DFT results

With PBE-D4, we obtain for zeolitic SiO<sub>2</sub> (framework code ATS, P = 8 bar, T = 360 K) (feed: 5% Cl<sub>2</sub> in N<sub>2</sub>, blowdown to 0.02 bar) an adsorption working capacity of 1.48 mmol/g.